Calculated properties

formula, theory, result
"TiC gate on 2.9 nm of HfO2 over 0.4 nm of SiO2, with 3 N in the O layer, 1 Al and 3 Ga in the contact layer and 2 B in the second atomic layer", our DFT code (PBE), transistor threshold voltage VTH 0.235 V; base-10 logarithm of the gate leakage current density -6.84 A/cm²; channel charge Qch/q 7.58 10¹²/cm²; effective WF 4.44 eV; work per unit area to separate the interface into two free surfaces 4.86 J/m^2
"TiN/1.8 nm HfO2/0.4 nm SiO2 gate stack (cap plane: 2 Al, O plane: 2 N)", our DFT code (LDA), transistor threshold voltage VTH 0.353 V; base-10 logarithm of the gate leakage current density -2.31 A/cm²; effective WF 4.54 eV; work per unit area to separate the interface into two free surfaces 6.11 J/m^2
"NbC on 2.8 nm HfO2 and 0.6 nm SiO2, cap plane with 3 Zr, oxygen plane with 1 N", our DFT code (LDA), transistor threshold voltage VTH 0.189 V; base-10 logarithm of the gate leakage current density -7.29 A/cm²; effective WF 4.40 eV; work per unit area to separate the interface into two free surfaces 4.80 J/m^2
"HKMG stack (WC gate, 2.6 nm HfO2 HK, 0.5 nm SiO2 IL, O plane containing 2 C)", drift-diffusion with the PBEsol/HSE06 barrier, transistor threshold voltage VTH 0.265 V; channel charge Qch/q 6.80 10¹²/cm²
"ZrN on 1.8 nm HfO2 and 0.7 nm SiO2, cap plane with 1 Al and 1 Y, oxygen plane with 3 vacant, contact plane with 4 vacant", drift-diffusion with the PBEsol/HSE06 barrier, transistor threshold voltage VTH 0.449 V
"NbN/HfO2(1.4 nm)/SiO2(0.8 nm) (cap plane: 1 Sc, O plane: 3 N, contact plane: 4 W, 2nd plane: 4 C)", VASP (PBE), transistor threshold voltage VTH 0.289 V; base-10 logarithm of the gate leakage current density -2.63 A/cm²; channel charge Qch/q 6.09 10¹²/cm²; effective WF 4.49 eV